Simulation summary

V5Se4 (space group I4/m), Zr substituting for V (12-fold site), 1 in 15 | hybrid DFT (HSE06) | energy of substitution: 0.32 eV
LaBiO4 (space group C2/c, no. 15), (001) face, t_film = 8.3 Å | DFT (LDA) | IP: 6.02 eV